Calculated properties

| formula | space group | case | functional | result |
|---|---|---|---|---|
| Co2Pd | Cmcm | NM calculation | PBE | electronic density of states near the Fermi level (within about 0.2 eV) 3.003 states/eV per atom; energy relative to the ferromagnetically initialized state 363.7 meV per Co atom |
| Th2N2Se | I4/mmm | - | LDA | hole effective mass m_h* harmonically averaged over directions 0.394 m0 |